Compound  Symmetry  Case  Functional  Remark  Calculated band gap [eV]
Mg2HgZn3Se6  P3m1  on the lattice of Mg2HgZn3S6  HSE06  -  1.84
cubic Mg3NBi  Pm-3m, No. 221  -  HSE06  -  1.28
hexagonal BaAgP  P-6m2, No. 187  -1.5% uniaxial strain along [0001]  LDA  -  0.00
orthorhombic FeCoPt2Ni4  C222, No. 21  -  HSE06  -  0.00
tetragonal WIr5Al4  P4/mmm, No. 123  -  HSE12+SOC  -  0.00
tetragonal MoRh3Ga2  P4/mmm, No. 123  -  HSEsol  -  0.00
AlNbO4  F-43m  on the lattice of GaNbO4  HSE06  -  6.45
trigonal GeSi3  P3m1, No. 156  +1.2% biaxial strain in the (0001) plane  mBEEF  -  0.81
orthorhombic Ta3W2Nb  Cmm2, No. 35  -  r²SCAN+rVV10  -  0.00
tetragonal Ta2NbGe2  P4/mbm, No. 127  -  HSE06  -  0.00
tetragonal ScRh2NiB  P4/mmm, No. 123  -  HSE06  -  0.00
monoclinic MgGa4O7  C2/c, No. 15  at 1.5 GPa  r2SCAN  -  3.41
HfTaTi2N4  Pmm2  on the lattice of HfZrTi2N4  OFR2  -  0.00
trigonal Ca3Cd2Cu2As4  P-3m1, No. 164  -1.5% biaxial strain in the (11-20) plane  PBEsol  doubtful: the gap is so narrow that the bands may be crossed or inverted  0.11
orthorhombic K2Au2Se3S  Amm2, No. 38  -  PBEsol  -  0.83
2H-AuAlO2  P63/mmc  -  HSE06  -  1.85